Calculated properties

At the rev-vdW-DF2 level, IrF6 adsorbed on Ir(111) with an Al precoverage of 11.6 nm⁻² (A = 1.03 nm²) (remark: the surface itself rearranges; an adsorbed state may be short-lived; it may split as it lands; the search may have missed a lower arrangement of the layer) shows a shortest bond from adsorbate Ir to surface Al of 2.84 Å, a shortest bond from adsorbate F to surface Al of 1.73 Å and a longest Ir-F bond length within the adsorbate of 2.22 Å. At the rev-vdW-DF2 level, Ir(acac)(CO) adsorbed on Al/Ir-terminated IrAl(110) (acac: acetylacetonate) shows a shortest bond from adsorbate Ir to surface Al of 2.36 Å, a shortest bond from adsorbate Ir to surface Ir of 2.79 Å, a shortest bond from adsorbate C to surface Ir of 2.00 Å, a shortest bond from adsorbate O to surface Al of 1.89 Å, a shortest bond from adsorbate O to surface Ir of 2.23 Å and a longest C-C bond length within the adsorbate of 1.53 Å.